Q: What does r2SCAN+rVV10 give for the (100) surface of Rb4Ta5W10N20 (Pmm2)?
A: The γ$_{surf}$ is 0.51 J m⁻².

Q: What does r2SCAN meta-GGA give for the (010) facet of enargite-type copper selenophosphate?
A: The γ$_{surf}$ is 0.23 J m⁻².

Task: estimate the r2SCAN meta-GGA result for the (411) facet of cubic Ca$_{4}$IrGa$_{12}$ (Im$\bar{3}$m, #229).
Answer: γ$_{surf}$ 0.82 J m⁻²

Q: What does r2SCAN meta-GGA give for the (013) surface of Ir2Si (Pnma)?
A: The γ$_{surf}$ is 2.13 J m⁻².

Q: What does r2SCAN meta-GGA give for the (103) surface of MgAl2GeAs4 (I-42m)?
A: The γ$_{surf}$ is 0.81 J m⁻².

Task: estimate the r2SCAN meta-GGA result for the (111) surface of Ti3Si2 (P4/mbm).
Answer: γ$_{surf}$ 2.26 J m⁻²

Task: estimate the r2SCAN meta-GGA result for the (111) facet of fcc actinium.
Answer: γ$_{surf}$ 0.63 J m⁻²

Task: estimate the r2SCAN meta-GGA result for the (101) facet of orthorhombic La$_{2}$Au$_{5}$Ge$_{3}$ (Ibam, #72).
Answer: γ$_{surf}$ 0.89 J m⁻²